Computed values

| Crystal | Space group | System | Theory | Remark | Result |
|---|---|---|---|---|---|
| YAl7N8 | Cm | - | DFT-r2SCAN | - | average volume per atom 11.3 Å3/atom |
| Rh4NaGe6 | I-42m | - | DFT-r2SCAN | - | average volume per atom 17.3 Å3/atom |
| W8ZrSc7Sr16O48 | P1 | - | r²SCAN+U | - | average volume per atom 13.1 Å3/atom |
| AlHg2AgSe4 | I-42m | H in an interstitial position | a hydrogen-like model (on r²SCAN+rVV10's band mass) | a hydrogen-like estimate | E_C − E_D (HSE06) 0.00 eV; deepest defect level from the nearest band edge (HSE06) 0.00 eV |
| MoNb4Se10 | R3m | - | DFT-r2SCAN | - | calculated bandgap 0.00 eV |
| Ca2CrTaO6 | P21/c | (110) surface | DFT-r2SCAN | - | surface energy per unit area 1.49 J/m^2 |
| orthorhombic InLaO3 | Pnma | - | r²SCAN (on a learned potential's structures, which DFT didn't relax again where its forces were small, with any size correction from that potential's own relaxations) | - | migration energy E_m for 3D diffusion of H_i 0.544 eV |
| Sn2Te3 | R-3m | - | DFT-r2SCAN | - | bulk modulus K 24 GPa |